DFT results

Li6 S6 U1 (R3̄m, No. 166) by r²SCAN -> Li–S nearest-neighbor distance 2.44 angstrom, U–S nearest-neighbor distance 2.56 angstrom
Ag1 Fe1 La3 (C2/m, No. 12) by r²SCAN -> Js 0.18 T, degree of spin polarisation at the Fermi energy -4 %